formula; symmetry; case; theory; remark; result
polar Pca2₁ Hf0.5Zr0.5O2 with cation-site Gd and anion-site F fractions of 3.12% and 1.56% respectively; -; no applied stress, one SQS realization with cell contents Zr16Hf15GdO63F; r2SCAN+rVV10; not checked against measurements; "lattice constant a 5.262 Å; lattice constant b 5.053 Å; lattice constant c 5.079 Å"
Ba7Al4Ge9; Fmm2; c < a < b setting; r2SCAN meta-GGA; -; "lattice constant a 10.398 Å; lattice constant b 25.770 Å; lattice constant c 8.700 Å"
layered hexagonal Zn0.67Mg0.33O with Ga donors on 12.5% of the cation sublattice and compensating metal-site vacancies on 6.25% of it, flat layers imposed; -; no applied stress, one SQS realization with cell contents Zn23Mg16Ga6O48; r2SCAN+rVV10; not checked against measurements; "lattice constant a 3.431 Å; lattice constant c 4.301 Å"
wurtzite Al0.75Sc0.25N with Zn on 2.08% of the cation sites and O on 2.08% of the anion sites; -; no applied stress, one SQS realization with cell contents Al35Sc12ZnN47O; DFT-LDA; not checked against measurements; "lattice constant a 3.200 Å; lattice constant c 4.958 Å"
zinc blende ZnO doped with 4.17% Be on the cation sites; -; no applied stress, one SQS realization with cell contents Zn46Be2O48; DFT (PBEsol); not checked against measurements; lattice constant a 4.514 Å
layered hexagonal (held flat) AlN with Sc on 33.3% of the cation sites; -; clamped to the wurtzite phase's (0001) plane at -1% biaxial strain, one quasi-random Al32Sc16N48 cell; DFT-LDA; not checked against measurements; "lattice constant a 3.213 Å; lattice constant c 4.446 Å"
layered hexagonal (held flat) AlN with In on 33.3% of the cation sites; -; clamped to the wurtzite phase's (0001) plane at +2% biaxial strain, one quasi-random Al32In16N48 cell; DFT (PBEsol); not checked against measurements; "lattice constant a 3.311 Å; lattice constant c 4.733 Å"
GaN (wurtzite), Sr content 25% and Ge content 25% of cation sites; -; no applied stress, one SQS realization with cell contents Ga24Sr12Ge12N48; DFT-LDA; not checked against measurements; "lattice constant a 3.356 Å; lattice constant c 5.306 Å"
ZrCuGe; Pnma; c > a > b; r2SCAN meta-GGA; -; "lattice constant a 6.563 Å; lattice constant b 3.993 Å; lattice constant c 7.379 Å"
rocksalt MgO with 4 Mg replaced by Be in a supercell of 16 formula units; -; one quasi-random atomic arrangement, (111) film strained -1% along both in-plane directions, symmetry P1, pseudo-cubic axes a, b, c from shortest to longest; DFT-LDA; "not checked against measurements; for one orientation of the dopants"; "lattice constant a 4.089 Å; lattice constant b 4.090 Å; lattice constant c 4.122 Å; volume per formula unit 17.22 Å³; largest deviation of a cell angle from 90° 1.8 degrees"
zinc blende Al0.67Sc0.33N with In on 4.17% of the cation sites; -; stress-free, one quasi-random Al30Sc16In2N48 cell; DFT (PBEsol); not checked against measurements; lattice constant a 4.556 Å
layered hexagonal phase of Al0.67Sc0.33N with an yttrium cation fraction of 8.33%, constrained to stay flat; -; ε_xx = ε_yy = +2% referred to the wurtzite phase's (0001) plane, one SQS realization, Al28Sc16Y4N48; r2SCAN meta-GGA; not checked against measurements; "lattice constant a 3.395 Å; lattice constant c 4.497 Å"